* Σ3 (111)[1-10] symmetric tilt grain boundary in CsCl-type NiAl: PBEsol + Landauer transport (remark: the same calculation in r2SCAN missed its lab check on pure metals' clean boundaries) areal resistance 0.681 fΩ m², average electron reflection coefficient 42.4 %, ballistic Landauer conductance per unit area 0.6235 ×10¹⁵ S/m²
* clean (100) surface of TiN, C atom (in C4F6; bonded to 2 F and 2 C; one of 2 alike) of reacted octafluorocyclobutane (split into C4F6 (on Ti) and 2 × F (on Ti)), coverage 0.86 per nm²: RPBE ΔSCF on r2SCAN+rVV10 geometries (remark: not checked against measurements; other products may be lower) core-level C 1s binding-energy shift (relative to C bonded to 2 F and 2 C in gaseous C4F8, after adding the adsorbate-free surface's work function) -3.28 eV
* splitting of the silicon–hydrogen bond of Si(OSiH3)3–H (a cluster mimicking the native oxide film on silicon) by NH2O⁻ in water, 3 further explicit waters, etchant at 1 mol/L, an alternative to the lowest path found, associative path: PBE0-D3(BJ)/SMD//B3LYP-D4 (remark: this method missed its lab check) effective activation Gibbs energy at 25 °C (maximum rise above the lowest preceding minimum, reactants included) 57.7 kJ/mol
* monoclinic HfO2 in P21/c, Mo on Hf's site, charge -3, spin 1/2, about C1 symmetry, nucleus: O with 3 Hf at 2.08 to 2.14 Å, 2.77 Å from the atom with the most spin: PBEsol on HSE06 geometries (remark: this charge is never the stable one) Fermi contact hyperfine coupling a_iso of ¹⁷O -18.0 MHz, uniaxial hyperfine constant b of the oxygen-17 nucleus (A∥ = a + 2b) -3.25 MHz, ¹⁷O nuclear quadrupole coupling e²Qq/h 1.18 MHz, ∫(ρ↑ − ρ↓) dV over the atom's Voronoi cell 0.030 electrons
* isolated Cu_ad on pseudomorphic Cu_2ML/Ru(0001): r2SCAN+rVV10 (remark: the added element's arrangement is assumed) shortest interatomic distance to Cu at the equilibrium adsorption site (lowest in energy) 2.35 angstrom, height above the topmost atom of the clean surface at the most stable adsorption site 1.70 angstrom, net Bader charge at the lowest-energy adsorption site -0.04 e, absolute Hirshfeld spin moment of the adatom at its most stable site 0.00 Bohr magnetons, E(hcp) − E(fcc) 0.016 eV
* gas-phase reaction Sn(hmds)2 + NH3 → Sn(NH2)(hmds) + SiMe3(NHSiMe3), hmds: bis(trimethylsilyl)amido: r2SCAN-D4//PBE0-D3(BJ) (remark: not checked against measurements; the saddle lies below the separated products; the barrier from the reactants' complex may be much higher) one-step barrier height in enthalpy at 298 K with respect to the free reactants -6.6 kJ/mol
* bare Al(100) slab, recoil ejection of Al from the surface, kick 25° from the outward normal at a random open azimuth to the Al atom, which has 8 Al-Al bonds to the surface and is outermost, 1.27 nm² cell at 0 K: PBEsol on r2SCAN geometries (remark: the same calculation in r2SCAN missed its lab check on differences between elements' cohesive energies) ΔE for removal of neutral Al to infinity (all atoms frozen) 4.42 eV
* α-Ti in P63/mmc, r2SCAN structure: PBEsol + Boltzmann transport with a constant mean free path (remark: the same calculation in r2SCAN missed its lab check; the lattice has imaginary phonons at 295 K in one or more functionals) Hall carrier concentration n_H at 295 K (from the magnitude of the mean R_H) 5.68 ×10²² cm⁻³, μ_Hall/ℓ (T = 295 K, MFP ℓ in nm) 0.957 cm2/V·s
* amorphous ternary oxide containing gallium and zinc in a mole ratio of 1 to 5, O atom (bonded to 4 Zn; 3.03 Å from the defect) at an O vacancy (charge +2; the missing O was bonded to 4 Zn; nearest metals Zn at 2.4 Å, Zn at 2.5 Å, Zn at 2.5 Å, Zn at 2.7 Å and Zn at 3.6 Å): r2SCAN (remark: such values missed their lab check; a learned potential made the glass) C_Q (e²qQ/h) of ¹⁷O 3.04 MHz, asymmetry parameter η of the electric field gradient tensor 0.31
* (110) face of bare molybdenum, ordered monolayer of the sulfonic acid C12H26O3S (R-SO3H → RSO3* + ½ H2, R = dodecyl), 4.09 molecules per nm², 2 per cell: optB88-vdW on rev-vdW-DF2 geometries (remark: this kind of calculation missed its lab check; such changes were mostly too negative; noisy by about 0.05 eV) WF shift vs. uncoated substrate -2.85 eV
* tetragonal (P42/nmc) Hf0.5Zr0.5O2 with Gd on 6.25% of the cation sites, Ti on 3.12% of the cation sites and compensating vacancies on 1.56% of the O sites, stress-free, one quasi-random Zr15Hf14Gd2TiO63 cell: r2SCAN+rVV10 volume per cation site 33.43 Å3
* Mg/Si co-substituted wurtzite AlN with cation-site fractions of 8.33% Mg and 8.33% Si, (0001) film at +2% biaxial strain, one quasi-random Al40Mg4Si4N48 cell: r2SCAN (remark: not checked against measurements) low-frequency dielectric constant for E ⊥ c, clamped cell 8.38, static dielectric constant along c at fixed strain 9.72
* reactant complex (RC) of the protolysis Ga(C2H5)3(g) + HCOOH(g) → Ga(C2H5)2(HCOO)(g) + C2H6(g), singlet: PW6B95-D3(BJ)//ωB97X-D3(BJ) (remark: not checked against measurements) enthalpy at 298 K with respect to the infinitely separated reactants -45.9 kJ/mol
* amorphous ternary oxide containing indium and gallium in a mole ratio of 3 to 1, O atom (neighbours Ga at 1.88 Å (which has 4 O), In at 2.06 Å (6 O), In at 2.10 Å (5 O)), defect-free, quenched sample 4, 1 eV broadening, energy scale calibrated to ZnO's measured peak: LAK with a full core hole on r2SCAN geometries (remark: not checked against measurements; a learned potential made the glass) O K-edge absorption intensity at the top of peak 1 of 2 (as a cross section) 1.02 Mb, O K-edge XANES peak height (absolute cross section, 2nd of 2 peaks) 0.79 Mb
* zinc blende AlN with Ca on 4.17% of the cation sites and Zr on 4.17% of the cation sites, stress-free, one quasi-random Al44Ca2Zr2N48 cell: r2SCAN+rVV10 effective coordination number of N 3.9, mean interatomic distance from N to its bonded neighbors 1.905 angstrom
* wurtzite CoO(0001) with 5.7 bridging OH per nm² (a model of cobalt's native oxide) versus amorphous SiO2 with 4.1 OH per nm², initial uptake of bis(cyclopentadienyl)ruthenium with no inhibitor, precursor at 10 Pa: transition-state theory on HSE06-D3(BJ)//r2SCAN+rVV10 (no better than guessing on published processes) (remark: r2SCAN+rVV10 missed its lab check on sticking probabilities; first steps on ideal surfaces, not a film's selectivity; one patch of a glass that a learned potential made; the slab has a lower form; this approach missed its lab check on selectivity; uptake on oxidised Co is rough) log10(rate on oxidised Co / rate on SiO2) at 150 °C 10.9, log10(rate on oxidised Co / rate on SiO2) at 250 °C 8.6, log10(rate on oxidised Co / rate on SiO2) at 350 °C 7.2
* bare Ru(0001) versus dried amorphous SiO2, with strained, exposed Si and 1.4 free OH per nm², initial uptake of tricarbonyl(trimethylenemethane)ruthenium after the inhibitor aniline (100 Pa; a full layer wherever it stays), precursor at 10 Pa: transition-state theory on rev-vdW-DF2//r2SCAN+rVV10 (no better than guessing on published processes) (remark: this method missed its lab check on sticking probabilities; first steps on ideal surfaces, not a film's selectivity; one patch of a glass that a learned potential made; the limits are for a further step that takes 1 s or no time; the slab has a lower form; this approach missed its lab check on selectivity; uptake on Ru(0001) may be too high; uptake on dried SiO2 may be too high) lower limit of log10 of the uptake rate on Ru(0001) over that on dried SiO2 (150 °C) 12.2, lower limit of log10 of the uptake rate on Ru(0001) over that on dried SiO2 (250 °C) 8.2, lower limit of log10 of the uptake rate on Ru(0001) over that on dried SiO2 (350 °C) 7.7, upper limit of log10 of the uptake rate on Ru(0001) over that on dried SiO2 (150 °C) 13.9, upper limit of log10 of the uptake rate on Ru(0001) over that on dried SiO2 (250 °C) 12.0, upper limit of log10 of the uptake rate on Ru(0001) over that on dried SiO2 (350 °C) 12.9
* gas-phase dissociative electron attachment e⁻ + As(OMe)2 → As(OMe) + OCH3⁻: CCSD(T)//ωB97X-D3(BJ) (remark: not checked against measurements) minimum energy thermochemically required for the reaction at 0 K 1.52 eV
* gas-phase dissociation YCl2(OEt) → YCl(OEt) + Cl: PBE0-D3(BJ)//ωB97X-D3(BJ) (remark: not checked against measurements) D_0 5.21 eV
* adlayer of cod molecules on the (111) surface of iridium, 1.61 nm² cell, cod: 1,5-cyclooctadiene: rev-vdW-DF2 (remark: not checked against measurements; a forced packing, past saturation) mean adsorption energy per adsorbate at 3.7 per nm² (negative values mean binding) -1.23 eV, mean adsorption energy per adsorbate at 4.3 per nm² (negative values mean binding) -0.45 eV, mean adsorption energy per adsorbate at 5.0 per nm² (negative values mean binding) 1.15 eV
* a-InGaZnO (In:Ga:Zn = 1:2:1), O atom (bonded to 2 Ga and 1 Zn; to 3 Ga and 1 Zn without the defect; 1.68 Å from the defect) at an O vacancy holding two H (charge +2; as one H on metal and a hydroxyl; the missing O was bonded to 2 In, 1 Ga and 1 Zn; nearest metals Zn at 2.0 Å, Ga at 2.1 Å, In at 2.5 Å, In at 2.9 Å and Ga at 3.2 Å): LAK on r2SCAN geometries (remark: such values missed their lab check; a learned potential made the glass) C_Q (e²qQ/h) of ¹⁷O 5.49 MHz
* 4H-SiC in P63mc, F on C's site next to N on C's site, 4H polytype, charge -1, spin 1/2, on the hexagonal site of C and the quasi-cubic site of C, about C1 symmetry, nucleus: N with 3 Si at 1.73 to 1.80 Å, part of the defect, 3.96 Å from the atom with the most spin: DD-PBE0 on HSE06 geometries isotropic part of the nitrogen-14 hyperfine tensor 0.00 MHz, dipolar hyperfine coupling T of ¹⁴N (A∥ = A_iso + 2T) 0.10 MHz, quadrupolar coupling constant C_Q for nitrogen-14 -3.07 MHz, ∫(ρ↑ − ρ↓) dV over the atom's Voronoi cell 0.001 electrons
* the gas-phase reaction Ge(dmp)2 → Ge(dmp) + dmp, dmp: 3-dimethylaminopropyl: a collision-limit estimate on ωB97M-V//PBE0-D3(BJ) (remark: not checked against measurements) upper limit of log10 k∞ (k∞ in s⁻¹) at 200 °C -9.3, upper limit of log10 k∞ (k∞ in s⁻¹) at 300 °C -3.9, upper limit of log10 k∞ (k∞ in s⁻¹) at 400 °C -0.1
* the aqueous equilibrium [Fe(H2O)6]³⁺ + C2H4NO2⁻ ⇌ [Fe(C2H5NO2)(OH)(H2O)4]²⁺ + H2O, ligand, in any protonation state: glycinate: ωB97M-V/SMD//B3LYP-D4 with no outer waters (remark: this method missed its lab check; the method's mean absolute error on like measurements is 8.1 log units) decadic logarithm of the complexation constant at 25 °C 24.3, ΔG°_rxn(25 °C) -138.5 kJ/mol